Simulation summary

| Compound | System | Functional | Remark | Result |
|---|---|---|---|---|
| ZnO (wurtzite), Be content 25% of cation sites | (0001) growth plane, +3% biaxial strain, one quasi-random Zn36Be12O48 simulation cell, free of domain walls | DFT-PBEsol | not checked against measurements | piezoelectric tensor element e33 1.66 C/m²; piezoelectric tensor element e31 -0.31 C/m²; piezoelectric tensor element e15 -0.25 C/m²; clamped-film piezoelectric coefficient e31,f -1.17 C/m² |
| wurtzite AlN with In on 16.7% of the cation sites and Y on 16.7% of the cation sites | stress-free, one quasi-random Al32In8Y8N48 cell, single domain | DFT-HSE06 | not checked against measurements | piezoelectric tensor element e33 1.66 C/m²; piezoelectric tensor element e31 -0.65 C/m²; piezoelectric tensor element e15 -0.40 C/m²; clamped-film piezoelectric coefficient e31,f -1.34 C/m² |
| vacancy-compensated Mg-doped Pca2₁ Hf0.5Zr0.5O2, Mg on 6.25% of cation sites and vacancies on 3.12% of O sites | ε_biax = 0%, (111) film, one Hf15Zr15Mg2O62 SQS, monodomain, axes: 1 long, 3 along P (P = 0 in fluorite) | DFT (LDA) | not checked against measurements | piezoelectric tensor element e33 -0.99 C/m²; piezoelectric tensor element e31 -0.19 C/m²; piezoelectric tensor element e32 -1.06 C/m²; piezoelectric tensor element e15 0.09 C/m²; piezoelectric tensor element e24 0.81 C/m² |
| wurtzite AlN with O on 6.25% of the anion sites and compensating vacancies on 2.08% of the cation sites | (0001) film at +3% biaxial strain, Al47N45O3 cell, single domain | DFT-r2SCAN | not checked against measurements | piezoelectric tensor element e33 2.08 C/m²; piezoelectric tensor element e31 -0.52 C/m²; piezoelectric tensor element e15 -0.12 C/m²; clamped-film piezoelectric coefficient e31,f -1.28 C/m² |
| ZnO (wurtzite), Sr content 4.17% of cation sites | stress-free, Zn46Sr2O48 SQS supercell, one configuration, monodomain | DFT-r2SCAN | not checked against measurements | piezoelectric tensor element e33 1.29 C/m²; piezoelectric tensor element e31 -0.62 C/m²; piezoelectric tensor element e15 -0.50 C/m²; clamped-film piezoelectric coefficient e31,f -1.31 C/m² |
| AlN (wurtzite), In content 16.7% of cation sites | (0001) growth plane, +2% biaxial strain, one quasi-random Al40In8N48 simulation cell, free of domain walls | DFT-PBEsol | not checked against measurements | piezoelectric tensor element e33 1.78 C/m²; piezoelectric tensor element e31 -0.51 C/m²; piezoelectric tensor element e15 -0.25 C/m²; clamped-film piezoelectric coefficient e31,f -1.13 C/m² |
| wurtzite AlN with Lu on 8.33% of the cation sites | (0001) film at 0% biaxial strain, one quasi-random Al44Lu4N48 cell, single domain | DFT (LDA) | not checked against measurements | piezoelectric tensor element e33 1.85 C/m²; piezoelectric tensor element e31 -0.71 C/m²; piezoelectric tensor element e15 -0.35 C/m²; clamped-film piezoelectric coefficient e31,f -1.42 C/m² |
| Al0.83Sc0.17N (wurtzite), Lu content 12.5% of cation sites | stress-free, Al34Sc8Lu6N48 SQS supercell, one configuration, monodomain | DFT-PBEsol | not checked against measurements | piezoelectric tensor element e33 2.42 C/m²; piezoelectric tensor element e31 -0.76 C/m²; piezoelectric tensor element e15 -0.27 C/m²; clamped-film piezoelectric coefficient e31,f -2.26 C/m² |
| vacancy-compensated Ca-doped Pca2₁ HfO2, Ca on 3.12% of cation sites and vacancies on 1.56% of O sites | ε_biax = +3%, (001) film, one Hf31CaO63 SQS, monodomain, axes: 1 long, 3 along P (P = 0 in fluorite) | r2SCAN+rVV10 | not checked against measurements | piezoelectric tensor element e33 -2.54 C/m²; piezoelectric tensor element e31 -4.20 C/m²; piezoelectric tensor element e32 -2.37 C/m²; piezoelectric tensor element e15 -0.80 C/m²; piezoelectric tensor element e24 0.22 C/m² |
| w-Al0.75Sc0.25N:(Si,C) with Si substituting 8.33% of cations and C substituting 8.33% of anions | stress-free, Al32Sc12Si4C4N44 SQS supercell, one configuration, monodomain | DFT-HSE06 | not checked against measurements | piezoelectric tensor element e33 2.45 C/m²; piezoelectric tensor element e31 -0.72 C/m²; piezoelectric tensor element e15 -0.23 C/m²; clamped-film piezoelectric coefficient e31,f -2.01 C/m² |
| GaN (wurtzite), Lu content 16.7% of cation sites | (0001) growth plane, +2% biaxial strain, one quasi-random Ga40Lu8N48 simulation cell, free of domain walls | r2SCAN+rVV10 | not checked against measurements | piezoelectric tensor element e33 1.71 C/m²; piezoelectric tensor element e31 -0.40 C/m²; piezoelectric tensor element e15 -0.19 C/m²; clamped-film piezoelectric coefficient e31,f -1.10 C/m² |
| AlN (wurtzite), Ga content 83.3% of cation sites | stress-free, Ga40Al8N48 SQS supercell, one configuration, monodomain | r2SCAN+rVV10 | not checked against measurements | piezoelectric tensor element e33 0.87 C/m²; piezoelectric tensor element e31 -0.47 C/m²; piezoelectric tensor element e15 -0.32 C/m²; clamped-film piezoelectric coefficient e31,f -0.68 C/m² |
| Li-Si co-doped wurtzite AlN with 8.33% Li and 16.7% Si on the cation sites | stress-free, Al36Si8Li4N48 SQS supercell, one configuration, monodomain | DFT-PBEsol | not checked against measurements | piezoelectric tensor element e33 1.46 C/m²; piezoelectric tensor element e31 -0.55 C/m²; piezoelectric tensor element e15 -0.32 C/m²; clamped-film piezoelectric coefficient e31,f -0.97 C/m² |
| GaN:As (wurtzite, 2.08% of anion sites substituted) | monodomain state, Ga48N47As cell at its equilibrium lattice parameters | DFT-r2SCAN | not checked against measurements | piezoelectric tensor element e33 0.69 C/m²; piezoelectric tensor element e31 -0.38 C/m²; piezoelectric tensor element e15 -0.26 C/m²; clamped-film piezoelectric coefficient e31,f -0.54 C/m² |
| GaN (wurtzite), Dy content 16.7% of cation sites | stress-free, Ga40Dy8N48 SQS supercell, one configuration, monodomain | DFT-PBEsol | not checked against measurements | piezoelectric tensor element e33 1.25 C/m²; piezoelectric tensor element e31 -0.54 C/m²; piezoelectric tensor element e15 -0.32 C/m²; clamped-film piezoelectric coefficient e31,f -1.04 C/m² |
| vacancy-compensated Sr-doped Pca2₁ HfO2, Sr on 3.12% of cation sites and vacancies on 1.56% of O sites | ε_biax = -2%, (001) film, one Hf31SrO63 SQS, monodomain, axes: 1 long, 3 along P (P = 0 in fluorite) | DFT-r2SCAN | not checked against measurements | piezoelectric tensor element e33 -0.69 C/m²; piezoelectric tensor element e31 -0.94 C/m²; piezoelectric tensor element e32 -1.53 C/m²; piezoelectric tensor element e15 -0.08 C/m²; piezoelectric tensor element e24 0.68 C/m² |
| o-ZrO2 (Pca2₁, polar) | (001) film, -3% biaxial strain, single domain, axis 1 = long axis, axis 3 ∥ P (fluorite reference) | DFT-PBEsol | not checked against measurements; functionals disagree widely | piezoelectric tensor element e33 -0.52 C/m² |
| Zn-W co-doped wurtzite AlN with 6.25% Zn and 2.08% W on the cation sites | stress-free, Al44Zn3WN48 SQS supercell, one configuration, monodomain | r2SCAN+rVV10 | not checked against measurements | piezoelectric tensor element e33 1.54 C/m²; piezoelectric tensor element e31 -0.60 C/m²; piezoelectric tensor element e15 -0.30 C/m²; clamped-film piezoelectric coefficient e31,f -1.07 C/m² |
| N-doped Pca2₁ ZrO2 with N substituting on 3.12% of the anion sublattice and compensating O vacancies on 1.56% of O sites | single-domain (001)-oriented film, +2% biaxial strain, Zr32O61N2 supercell, axis 1 along the long axis, axis 3 along the polarization referenced to fluorite | r2SCAN+rVV10 | not checked against measurements | piezoelectric tensor element e33 -1.87 C/m²; piezoelectric tensor element e31 -2.60 C/m²; piezoelectric tensor element e32 -1.93 C/m²; piezoelectric tensor element e15 -0.46 C/m²; piezoelectric tensor element e24 0.56 C/m² |
| vacancy-compensated Ba-doped Pca2₁ Hf0.5Zr0.5O2, Ba on 3.12% of cation sites and vacancies on 1.56% of O sites | ε_biax = -2%, (111) film, one Zr16Hf15BaO63 SQS, monodomain, axes: 1 long, 3 along P (P = 0 in fluorite) | DFT (LDA) | not checked against measurements | piezoelectric tensor element e33 -2.45 C/m²; piezoelectric tensor element e31 -1.06 C/m²; piezoelectric tensor element e32 -2.01 C/m²; piezoelectric tensor element e15 -0.10 C/m²; piezoelectric tensor element e24 0.70 C/m² |
| wurtzite AlN with Li on 16.7% of the cation sites and V on 16.7% of the cation sites | stress-free, one quasi-random Al32Li8V8N48 cell, single domain | DFT-HSE06 | not checked against measurements; only r2SCAN+rVV10 found the lowest electronic state | piezoelectric tensor element e33 2.48 C/m²; piezoelectric tensor element e31 -0.32 C/m²; piezoelectric tensor element e15 -0.28 C/m²; clamped-film piezoelectric coefficient e31,f -1.67 C/m² |
| ZnO (wurtzite), Cd content 25% of cation sites | stress-free, Zn36Cd12O48 SQS supercell, one configuration, monodomain | DFT-HSE06 | not checked against measurements | piezoelectric tensor element e33 1.25 C/m²; piezoelectric tensor element e31 -0.57 C/m²; piezoelectric tensor element e15 -0.44 C/m²; clamped-film piezoelectric coefficient e31,f -1.25 C/m² |
| wurtzite Al0.67Sc0.33N with Lu on 16.7% of the cation sites | stress-free, one quasi-random Al24Sc16Lu8N48 cell, single domain | DFT-r2SCAN | not checked against measurements | piezoelectric tensor element e33 2.99 C/m²; piezoelectric tensor element e31 -0.80 C/m²; piezoelectric tensor element e15 -0.18 C/m²; clamped-film piezoelectric coefficient e31,f -3.29 C/m² |
| wurtzite AlN with Zr on 12.5% of the cation sites and compensating vacancies on 4.17% of the cation sites | stress-free, one quasi-random Al40Zr6N48 cell, single domain | DFT (LDA) | not checked against measurements | piezoelectric tensor element e33 2.54 C/m²; piezoelectric tensor element e31 -0.62 C/m²; piezoelectric tensor element e15 -0.29 C/m²; clamped-film piezoelectric coefficient e31,f -1.77 C/m² |